First-principles data

hydroxylated (-111) surface of monoclinic ZrO2 with 4.5 bridging OH groups per nm², C atom (in C12H10Co2O6; bonded to H, C and 2 Co) of reacted dicobalt hexacarbonyl tert-butylacetylene (rearranged), coverage 0.75 per nm² by HSE06 ΔSCF on r²SCAN+rVV10 geometries (remark: its lab check passed, but had no case like this; other products may be lower) -> BE(C 1s) relative to E_vac of the surface prior to adsorption (single-line experimental calibration) 289.54 eV
W(110) (clean surface), C atom (bonded to 2 H, O and C; one of 4 alike) of intact adsorbed Si(OEt)4, coverage 0.88 per nm² by r²SCAN ΔSCF on r²SCAN+rVV10 geometries (remark: its lab check passed, but had no case like this; partly dissociated, with a bond stretched by over 18%; at best metastable, as a reacted form is lower) -> C 1s core-level binding energy relative to EF (calibrated against one experimental peak) 286.55 eV
clean (11-20) surface of the 4H polytype of SiC, C atom (bonded to H and 2 C, and to Si of the surface) of intact adsorbed acetylacetone (enol), coverage 0.93 per nm² by r²SCAN ΔSCF on r²SCAN+rVV10 geometries (remark: at best metastable, as a reacted form is lower) -> BE(C 1s) relative to E_vac of the surface prior to adsorption (single-line experimental calibration) 289.03 eV, C 1s relative binding energy (substrate line set to zero) 1.22 eV, initial-state part of BE(C 1s) − BE(substrate C 1s) 0.59 eV, final-state contribution to the C 1s core-level shift relative to the substrate peak 0.63 eV
bare GaN(10-10), C atom (bonded to 3 C) of intact adsorbed Pt(MeCp)Me3, coverage 1.01 per nm² by r²SCAN ΔSCF on r²SCAN+rVV10 geometries (remark: its lab check passed, but had no case like this; partly dissociated, with a bond stretched by over 18%; at best metastable, as a reacted form is lower) -> BE(C 1s) relative to E_vac of the surface prior to adsorption (single-line experimental calibration) 289.43 eV
clean (010) face of orthorhombic NiSi (Pnma, shortest axis b), C atom (bonded to 3 H and C; 2.9 Å above the adsorbate-free surface's top heavy atom; one of 2 alike) of intact adsorbed SiH2(NEt2)2, coverage 0.44 per nm² by RPBE ΔSCF on r²SCAN+rVV10 geometries (remark: its lab check passed, but had no case like this; the thin slab distorts; the surface is metastable, as it has a lower form) -> C 1s core-level binding energy relative to EF (calibrated against one experimental peak) 284.98 eV
Cu(111) (clean surface), C atom (bonded to O and Ni) of intact adsorbed Ni(CO)4, coverage 1.14 per nm² by r²SCAN ΔSCF on r²SCAN+rVV10 geometries (remark: its lab check passed, but had no case like this) -> C 1s core-level binding energy relative to EF (calibrated against one experimental peak) 286.66 eV
(2×2)-O/Ru(0001) (0.25 ML, hcp hollow), C atom (in C8H20N2Si; bonded to 2 H, N and C; C-N 1.47 Å, C-C 1.52 Å; one of 2 alike) of reacted SiH2(NEt2)2 (split into C8H20N2Si (on O and Ru) and 2 × H (on Ru)), coverage 0.57 per nm² by r²SCAN ΔSCF on r²SCAN+rVV10 geometries (remark: its lab check passed, but had no case like this; other products may be lower) -> C 1s core-level binding energy relative to EF (calibrated against one experimental peak) 285.37 eV
bare a-Al2O3, C atom (bonded to 3 H and C; one of 2 alike) of intact adsorbed ZnEt2, coverage 0.90 per nm² by HSE06 ΔSCF on r²SCAN+rVV10 geometries (remark: its lab check passed, but had no case like this; one small patch, and a learned potential made the glass; at best metastable, as a reacted form is lower; a bond of the surface opens) -> BE(C 1s) relative to E_vac of the surface prior to adsorption (single-line experimental calibration) 289.71 eV
Co(0001) (clean surface), C atom (bonded to 3 H and C) of intact adsorbed butanal, coverage 1.19 per nm² by RPBE ΔSCF on r²SCAN+rVV10 geometries (remark: its lab check passed, but had no case like this; the hole is probably overscreened in this small cell; a charge-transfer final state, so the main line may lie higher) -> C 1s core-level binding energy relative to EF (calibrated against one experimental peak) 285.46 eV
bare monoclinic HfO2(001), C atom (bonded to 2 H, O and C; one of 4 alike) of intact adsorbed Si(OEt)4, coverage 0.95 per nm² by r²SCAN ΔSCF on r²SCAN+rVV10 geometries (remark: its lab check passed, but had no case like this; the surface is metastable, as it has a lower form; partly dissociated, with a bond stretched by over 18%; at best metastable, as a reacted form is lower) -> BE(C 1s) relative to E_vac of the surface prior to adsorption (single-line experimental calibration) 291.96 eV
bare Ge(100), with buckled dimers (p(2×2)), C atom (bonded to H, 2 C and Ru; C-C 1.42 to 1.44 Å, C-Ru 2.20 Å; one of 4 alike) of intact adsorbed Ru(EtCp)2, coverage 0.78 per nm² by PBEsol ΔSCF on r²SCAN+rVV10 geometries (remark: its lab check passed, but had no case like this; partly dissociated, with a bond stretched by over 18%) -> BE(C 1s) relative to E_vac of the surface prior to adsorption (single-line experimental calibration) 289.89 eV
bare Al(111), C atom (bonded to H, 2 C and Hf; one of 5 alike) of intact adsorbed HfCp(NMe2)3, coverage 0.91 per nm² by PBEsol ΔSCF on r²SCAN+rVV10 geometries (remark: its lab check passed, but had no case like this; the hole is probably overscreened in this small cell; a charge-transfer final state, so the main line may lie higher) -> C 1s core-level binding energy relative to EF (calibrated against one experimental peak) 285.71 eV
bare Ta(110), C atom (in CH3; bonded to 3 H, and to 3 Ta of the surface) of reacted Pt(MeCp)Me3 (split into C8H13Pt (on Ta) and CH3 (on Ta)), coverage 0.81 per nm² by PBEsol ΔSCF on r²SCAN+rVV10 geometries (remark: its lab check passed, but had no case like this; other products may be lower) -> C 1s core-level binding energy relative to EF (calibrated against one experimental peak) 284.09 eV
(2×2)-O_fcc/Ir(111) at θ_O = 0.25, C atom (bonded to H, 2 C and Ir, and to Ir of the surface) of intact adsorbed (1,5-cyclooctadiene)(ethylcyclopentadienyl)iridium, coverage 0.98 per nm² by r²SCAN ΔSCF on r²SCAN+rVV10 geometries (remark: its lab check passed, but had no case like this) -> C 1s core-level binding energy relative to EF (calibrated against one experimental peak) 284.79 eV
fluorinated wurtzite ZnO(10-10) slab, 11.9 F per nm², C atom (in C5HF6O2; bonded to 3 F and C; one of 2 alike) of reacted hexafluoroacetylacetone (enol) (split into C5HF6O2 (on Zn) and H (on O)), coverage 0.75 per nm² by PBEsol ΔSCF on r²SCAN+rVV10 geometries (remark: its lab check passed, but had no case like this; the surface is metastable, as it has a lower form; other products may be lower) -> BE(C 1s) relative to E_vac of the surface prior to adsorption (single-line experimental calibration) 297.97 eV
a-SiO2 carrying 2.1 trimethylsilyloxy groups and 2.1 OH per square nanometre, surface C atom (bonded to 3 H, and to C of the adsorbate; 0.1 Å below the adsorbate-free surface's top heavy atom) beside reacted acetylacetone (enol) (turned into C6H11O2 (with CH3 from the slab, on Si)), coverage 0.69 per nm² by PBEsol ΔSCF on r²SCAN+rVV10 geometries (remark: its lab check passed, but had no case like this; one small patch, and a learned potential made the glass; the surface is metastable, as it has a lower form; other products may be lower) -> BE(C 1s) relative to E_vac of the surface prior to adsorption (single-line experimental calibration) 289.40 eV
Si(100)-(2×1), with one NH2 and one H on each dimer, and every NH2 on the same side of the row, C atom (in C4F6; bonded to F and 2 C, and to Si of the surface; one of 2 alike) of reacted hexafluorobutadiene (turned into C4H4F6N2 (with H4N2 from the slab, on Si)), coverage 0.85 per nm² by HSE06 ΔSCF on r²SCAN+rVV10 geometries (remark: its lab check passed, but had no case like this; other products may be lower) -> BE(C 1s) relative to E_vac of the surface prior to adsorption (single-line experimental calibration) 291.18 eV
distorted, bare (100) slab of cubic TaN, C atom (bonded to N and 3 C; one of 2 alike) of intact adsorbed W(NtBu)2(NMe2)2, coverage 0.65 per nm² by PBEsol ΔSCF on r²SCAN+rVV10 geometries (remark: its lab check passed, but had no case like this; the thin slab distorts; the surface is metastable, as it has a lower form; the slab is probably too thin, so it may be 0.4 eV off; at best metastable, as a reacted form is lower; a bond of the surface opens; the hole is probably overscreened in this small cell; a charge-transfer final state, so the main line may lie higher) -> C 1s core-level binding energy relative to EF (calibrated against one experimental peak) 286.82 eV
bare Si0.5Ge0.5(100), with buckled dimers (p(2×2)), C atom (bonded to H and 2 C; one of 5 alike) of intact adsorbed aniline, coverage 0.82 per nm² by PBEsol ΔSCF on r²SCAN+rVV10 geometries (remark: one random arrangement of the alloy; less sure, as electrons probably drifted into a level that the hole pulls down) -> BE(C 1s) relative to E_vac of the surface prior to adsorption (single-line experimental calibration) 290.08 eV
hydroxylated anatase TiO2(001) surface (4.7 terminal OH/nm²), C atom (in C8H19O3Ti; bonded to O and 3 C; one of 2 alike) of the adsorbed product of the step O-Ti(OtBu)3* + H2O → O-Ti(OH)(OtBu)2* + tBuOH (earlier: Ti(OtBu)4 binds at O-H and loses OtBu as tBuOH), coverage 0.78 per nm² by PBEsol ΔSCF on r²SCAN+rVV10 geometries (remark: its lab check passed, but had no case like this; the real surface's full reconstruction is left out; the product may have lower forms) -> BE(C 1s) relative to E_vac of the surface prior to adsorption (single-line experimental calibration) 291.97 eV
β-Si3N4(0001) with 6.0 OH and 6.0 NH per nm², C atom (bonded to 2 H, C and Al; C-C 1.53 Å, C-Al 2.00 Å) of intact adsorbed AlEt3, coverage 0.67 per nm² by HSE06 ΔSCF on r²SCAN+rVV10 geometries (remark: its lab check passed, but had no case like this; the surface is metastable, as it has a lower form) -> BE(C 1s) relative to E_vac of the surface prior to adsorption (single-line experimental calibration) 288.66 eV
TiN(100) (clean surface), C atom (bonded to 2 H, N and C; C-N 1.48 Å, C-C 1.52 Å; one of 3 alike) of intact adsorbed Hf(NEtMe)4, coverage 0.56 per nm² by PBEsol ΔSCF on r²SCAN+rVV10 geometries (remark: its lab check passed, but had no case like this; the hole is probably overscreened in this small cell) -> C 1s core-level binding energy relative to EF (calibrated against one experimental peak) 286.57 eV
pristine β-Ga2O3(010), C atom (bonded to H and 2 C, and to Ga of the surface) of intact adsorbed acetylacetone (enol), coverage 0.73 per nm² by PBEsol ΔSCF on r²SCAN+rVV10 geometries (remark: its lab check passed, but had no case like this; the surface is metastable, as it has a lower form; at best metastable, as a reacted form is lower; a bond of the surface opens) -> BE(C 1s) relative to E_vac of the surface prior to adsorption (single-line experimental calibration) 290.10 eV